In the lab, ScAs (Fm-3m) shows a cohesive energy of 227 kcal/mol, or 4.92 eV per atom (six-coordinate structure). Within r²SCAN, ScAs (scandium arsenide) (space group P6_3/mmc) (no spin) is found to have a volumetric mass density of 4.71 g/cm3, a cohesion energy of 4.96 eV/atom and a D(EF) of 0.117 per eV per atom.
Within r²SCAN+rVV10, β′-Mg9Si5 is found to have a volumetric mass density of 2.21 g/cm3, a formation energy with respect to competing phases of 63 meV atom⁻¹ and a cohesion energy of 3.02 eV/atom.
Ca4Ag3Sn (space group R-3m) was studied in r²SCAN, where its volumetric mass density equals 4.85 g/cm3, its formation energy with respect to competing phases equals 34 meV atom⁻¹, its cohesion energy equals 2.96 eV/atom and its D(EF) equals 0.44 per eV per atom.
Within r²SCAN, Cu12RhO4(PO4)3 (space group P1) is found to have a volumetric mass density of 5.51 g/cm3, a formation energy with respect to competing phases of 139 meV atom⁻¹, a cohesion energy of 4.44 eV/atom and a D(EF) of 0.25 per eV per atom.
Within r²SCAN, BaCuSF (barium copper sulfur fluoride) (space group P4/nmm) is found to have a volumetric mass density of 5.51 g/cm3, a formation energy with respect to competing phases of -7 meV atom⁻¹ and a cohesion energy of 4.72 eV/atom.
CaNi4Zn (space group P-6m2) was studied in r²SCAN, where its volumetric mass density equals 6.79 g/cm3, its formation energy with respect to competing phases equals -1 meV atom⁻¹, its cohesion energy equals 3.86 eV/atom and its D(EF) equals 0.96 per eV per atom.
Ti26In26N13Cl (space group R3) (no spin) was studied in r²SCAN, where its volumetric mass density equals 6.74 g/cm3, its cohesion energy equals 4.63 eV/atom and its D(EF) equals 0.416 per eV per atom.
Within r²SCANh, Ag8ZnAl7O16 (space group P-3m1) is found to have a volumetric mass density of 6.44 g/cm3 and a formation energy with respect to competing phases of 31 meV atom⁻¹.
Within r²SCAN+rVV10, Ag2CuAsSe4 (space group I-4) is found to have a volumetric mass density of 5.81 g/cm3, a formation energy with respect to competing phases of 34 meV atom⁻¹ and a cohesion energy of 3.14 eV/atom.
Within r²SCAN+rVV10, InGa2AlO6 (space group P-1) is found to have a volumetric mass density of 5.74 g/cm3, a formation energy with respect to competing phases of 28 meV atom⁻¹ and a cohesion energy of 5.32 eV/atom.
Experimentally, Bi2WO6 (Pca21) has a density of 9.5 g/cm³. Within r²SCAN, Bi2WO6 (bismuth tungstate) (space group C2/m) is found to have a volumetric mass density of 9.31 g/cm3, a formation energy with respect to competing phases of 22 meV atom⁻¹ and a cohesion energy of 5.11 eV/atom.
AgPd3S4 (space group Pm-3n) was studied in r²SCAN, where its volumetric mass density equals 6.42 g/cm3, its formation energy with respect to competing phases equals 119 meV atom⁻¹, its cohesion energy equals 3.62 eV/atom and its D(EF) equals 0.56 per eV per atom.
Within r²SCAN, BeCdGe2P4 (space group I-42m) is found to have a volumetric mass density of 4.10 g/cm3, a formation energy with respect to competing phases of 55 meV atom⁻¹ and a cohesion energy of 3.47 eV/atom.
Ta5H3 (space group P1) was studied in r²SCAN, where its volumetric mass density equals 15.42 g/cm3, its formation energy with respect to competing phases equals 10 meV atom⁻¹, its cohesion energy equals 6.04 eV/atom and its D(EF) equals 0.42 per eV per atom.
Within r²SCAN, Zr48TiSi15 (space group P1) is found to have a volumetric mass density of 6.05 g/cm3, a formation energy with respect to competing phases of 39 meV atom⁻¹, a cohesion energy of 5.98 eV/atom and a D(EF) of 0.95 per eV per atom.
MgPdZn (space group Cmcm) was studied in r²SCAN, where its volumetric mass density equals 6.60 g/cm3, its formation energy with respect to competing phases equals 39 meV atom⁻¹, its cohesion energy equals 2.94 eV/atom and its D(EF) equals 0.32 per eV per atom.